a free-standing (011) film of 8 cation layers cut from polar orthorhombic (Pca21) Hf0.5Zr0.5O2, polar axis c, Hf and Zr in alternate planes, 1×2 cell, with 3 × (OH⁻ added on the positive face and H⁺ added on the negative face) per 75 Å² cell
functional: r2SCAN+rVV10
remark: not checked against measurements; it may have no barrier to the lower form; only metastable
cation layer 7–8 spacing (numbering from the +P face): 1.661 Å

unsupported (011) nanosheet comprising 8 cationic layers of orthorhombic Pca21-ZrO2, polar along c, both faces bare
functional: r2SCAN+rVV10
remark: not checked against measurements; it may have no barrier to the lower form; only metastable
cation layer 7–8 spacing (numbering from the +P face): 1.467 Å